Calculated properties

B-tantalum pentoxide, Cl_O, 4e Wyckoff site, 2 Ta neighbours, mean distance 1.91 Å | r2SCAN meta-GGA | d_min(Cl–Ta), q = +1: 2.42 Å | distance of the Cl atom from the lattice site, charge +1: 0.48 Å | d_min(Cl–Ta), q = 0: 2.40 Å | distance of the Cl atom from the lattice site, charge 0: 0.54 Å